Compound; Symmetry; Method; Volume per atom [A^3/atom]
Pt₅Si₂; P4/mmm, No. 123; r2SCAN; 15